Calculated properties

Crystal & Symmetry & Functional & Result \\
\hline
Na$_{5}$CuO$_{2}$Te & P4/mmm & r²SCAN & density of states effective mass for electrons 1.3 mₑ; CB effective density of states at 300 K 3.8e+19 cm^-3; energy distance from the lowest conduction band to the next 1.65 eV; m$_{h}$* 2.7 mₑ; m$_{h}$* (DOS) 4.1 mₑ; VB effective density of states at 300 K 2.1e+20 cm^-3 \\
K$_{3}$LuGe$_{2}$O$_{7}$ & P6$_{3}$/mmc & r²SCAN & density of states effective mass for electrons 0.50 mₑ; CB effective density of states at 300 K 8.9e+18 cm^-3; energy distance from the lowest conduction band to the next 0.56 eV; m$_{h}$* 3.2 mₑ; m$_{h}$* (DOS) 4.8 mₑ; VB effective density of states at 300 K 2.6e+20 cm^-3 \\
Tl$_{4}$CdPu$_{3}$O$_{12}$ & Im$\bar{3}$m & r²SCAN & density of states effective mass for electrons 8.1 mₑ; CB effective density of states at 300 K 5.8e+20 cm^-3; energy offset of the next same-spin conduction band 0.00 eV; opposite-spin CB edge relative to the overall CB minimum 1.09 eV; m$_{h}$* 1.5 mₑ; m$_{h}$* (DOS) 1.4 mₑ \\
Al$_{2}$B$_{12}$H$_{12}$ & Fm$\bar{3}$ & r²SCAN & density of states effective mass for electrons 2.6 mₑ; CB effective density of states at 300 K 1e+20 cm^-3; energy distance from the lowest conduction band to the next 0.07 eV; m$_{h}$* 0.83 mₑ; m$_{h}$* (DOS) 0.82 mₑ; VB effective density of states at 300 K 1.9e+19 cm^-3 \\
Pb3(AsO4)Br3 & R3m & r²SCAN+rVV10 & density of states effective mass for electrons 4.0 mₑ; CB effective density of states at 300 K 2e+20 cm^-3; energy distance from the lowest conduction band to the next 0.00 eV; m$_{h}$* 3.3 mₑ; m$_{h}$* (DOS) 7.3 mₑ; VB effective density of states at 300 K 5e+20 cm^-3 \\
Hg$_{2}$SiTe$_{4}$ & I$\bar{4}$2m & r²SCAN+rVV10 & density of states effective mass for electrons 0.16 mₑ; CB effective density of states at 300 K 1.6e+18 cm^-3; energy distance from the lowest conduction band to the next 0.77 eV; m$_{h}$* 0.54 mₑ; m$_{h}$* (DOS) 0.88 mₑ; VB effective density of states at 300 K 2.1e+19 cm^-3 \\
LiHgPd2F8 (lithium mercury palladium fluoride) & C2/m, monoclinic & r²SCAN & density of states effective mass for electrons 8.2 mₑ; CB effective density of states at 300 K 5.9e+20 cm^-3; energy offset of the next same-spin conduction band 0.54 eV; m$_{h}$* 9.6 mₑ; m$_{h}$* (DOS) 14 mₑ; VB effective density of states at 300 K 1.3e+21 cm^-3 \\
FeScIrO$_{6}$ & P$\bar{3}$1c & r²SCAN+U & density of states effective mass for electrons 1.2 mₑ; CB effective density of states at 300 K 3.2e+19 cm^-3; energy offset of the next same-spin conduction band 0.33 eV; opposite-spin CB edge relative to the overall CB minimum 1.45 eV; m$_{h}$* 2.7 mₑ; m$_{h}$* (DOS) 5.4 mₑ \\
K$_{2}$Pd(SCN)$_{4}$ & P2$_{1}$/c & r²SCAN & density of states effective mass for electrons 10 mₑ; CB effective density of states at 300 K 8.4e+20 cm^-3; energy distance from the lowest conduction band to the next 0.00 eV; m$_{h}$* 17 mₑ; m$_{h}$* (DOS) 13 mₑ; VB effective density of states at 300 K 1.2e+21 cm^-3 \\
AgNiAuF$_{6}$ & P$\bar{3}$1c & r²SCAN+U & density of states effective mass for electrons 15 mₑ; CB effective density of states at 300 K 1.4e+21 cm^-3; energy offset of the next same-spin conduction band 0.11 eV; m$_{h}$* 6.9 mₑ; m$_{h}$* (DOS) 12 mₑ; VB effective density of states at 300 K 1.1e+21 cm^-3 \\
Ag$_{2}$BiAlSe$_{4}$ & Pmn2$_{1}$ & r²SCAN+rVV10 & density of states effective mass for electrons 0.79 mₑ; CB effective density of states at 300 K 1.8e+19 cm^-3; energy distance from the lowest conduction band to the next 0.00 eV; m$_{h}$* 0.68 mₑ; m$_{h}$* (DOS) 2.1 mₑ; VB effective density of states at 300 K 7.4e+19 cm^-3 \\
Y$_{2}$Co(SO$_{4}$)$_{2}$(TeO$_{3}$)$_{2}$ & P$\bar{1}$ & r²SCAN+U & density of states effective mass for electrons 11 mₑ; CB effective density of states at 300 K 9.6e+20 cm^-3; energy offset of the next same-spin conduction band 0.30 eV; opposite-spin CB edge relative to the overall CB minimum 0.35 eV; m$_{h}$* 13 mₑ; m$_{h}$* (DOS) 7.7 mₑ \\
C$_{4}$H$_{14}$N$_{2}$O$_{10}$S$_{2}$V & P$\bar{1}$ & r²SCAN+U+rVV10 & density of states effective mass for electrons 7.4 mₑ; CB effective density of states at 300 K 5e+20 cm^-3; energy offset of the next same-spin conduction band 0.00 eV; opposite-spin CB edge relative to the overall CB minimum 0.72 eV; m$_{h}$* 11 mₑ; m$_{h}$* (DOS) 8.0 mₑ \\
NaTaSb2O8 & Cmmm & r²SCAN & density of states effective mass for electrons 0.37 mₑ; CB effective density of states at 300 K 5.7e+18 cm^-3; energy distance from the lowest conduction band to the next 2.47 eV; m$_{h}$* 2.3 mₑ; m$_{h}$* (DOS) 2.3 mₑ; VB effective density of states at 300 K 8.8e+19 cm^-3 \\
BaTi2O5 & C2 & r²SCAN & density of states effective mass for electrons 1.4 mₑ; CB effective density of states at 300 K 4e+19 cm^-3; energy distance from the lowest conduction band to the next 0.13 eV; m$_{h}$* 3.9 mₑ; m$_{h}$* (DOS) 5.5 mₑ; VB effective density of states at 300 K 3.2e+20 cm^-3 \\
RbSbP$_{2}$S$_{6}$ & P2$_{1}$ & r²SCAN+rVV10 & density of states effective mass for electrons 2.4 mₑ; CB effective density of states at 300 K 9.6e+19 cm^-3; energy distance from the lowest conduction band to the next 0.24 eV; m$_{h}$* 2.2 mₑ; m$_{h}$* (DOS) 2.1 mₑ; VB effective density of states at 300 K 7.5e+19 cm^-3 \\
Li$_{3}$TaO$_{4}$ & P2/c & r²SCAN & density of states effective mass for electrons 7.7 mₑ; CB effective density of states at 300 K 5.4e+20 cm^-3; energy distance from the lowest conduction band to the next 0.00 eV; m$_{h}$* 4.3 mₑ; m$_{h}$* (DOS) 5.5 mₑ; VB effective density of states at 300 K 3.3e+20 cm^-3 \\
NaNbTe2 (sodium niobium telluride) & P63/mmc, hexagonal & r²SCAN+rVV10 & density of states effective mass for electrons 1.9 mₑ; CB effective density of states at 300 K 6.4e+19 cm^-3; energy distance from the lowest conduction band to the next 0.45 eV; m$_{h}$* 0.82 mₑ; m$_{h}$* (DOS) 1.0 mₑ; VB effective density of states at 300 K 2.5e+19 cm^-3 \\
LiHoP$_{4}$O$_{12}$ & C2/c & r²SCAN & density of states effective mass for electrons 0.53 mₑ; CB effective density of states at 300 K 9.6e+18 cm^-3; energy distance from the lowest conduction band to the next 0.71 eV; m$_{h}$* 19 mₑ; m$_{h}$* (DOS) 14 mₑ; VB effective density of states at 300 K 1.4e+21 cm^-3 \\
NaLiFeCl$_{5}$ & C2/c & r²SCAN+U+rVV10 & density of states effective mass for electrons 24 mₑ; CB effective density of states at 300 K 2.9e+21 cm^-3; energy offset of the next same-spin conduction band 0.00 eV; m$_{h}$* 4.4 mₑ; m$_{h}$* (DOS) 5.0 mₑ; VB effective density of states at 300 K 2.8e+20 cm^-3 \\
Sr2Te3O8 & C2/c & r²SCAN & density of states effective mass for electrons 3.6 mₑ; CB effective density of states at 300 K 1.7e+20 cm^-3; energy distance from the lowest conduction band to the next 0.02 eV; m$_{h}$* 15 mₑ; m$_{h}$* (DOS) 20 mₑ; VB effective density of states at 300 K 2.2e+21 cm^-3 \\
MnSO$_{3}$ & P2$_{1}$/c & r²SCAN+U & density of states effective mass for electrons 8.2 mₑ; CB effective density of states at 300 K 5.9e+20 cm^-3; energy offset of the next same-spin conduction band 0.00 eV; m$_{h}$* 21 mₑ; m$_{h}$* (DOS) 9.1 mₑ; VB effective density of states at 300 K 6.9e+20 cm^-3 \\
Rb2PrCl5 (rubidium praseodymium chloride) & Pnma, orthorhombic & r²SCAN+rVV10 & density of states effective mass for electrons 5.8 mₑ; CB effective density of states at 300 K 3.5e+20 cm^-3; energy distance from the lowest conduction band to the next 0.00 eV; m$_{h}$* 11 mₑ; m$_{h}$* (DOS) 13 mₑ; VB effective density of states at 300 K 1.1e+21 cm^-3 \\
C$_{12}$H$_{12}$BN$_{8}$Tl & P$\bar{1}$ & r²SCAN+rVV10 & density of states effective mass for electrons 5.4 mₑ; CB effective density of states at 300 K 3.1e+20 cm^-3; energy distance from the lowest conduction band to the next 0.02 eV; m$_{h}$* 16 mₑ; m$_{h}$* (DOS) 12 mₑ; VB effective density of states at 300 K 1e+21 cm^-3 \\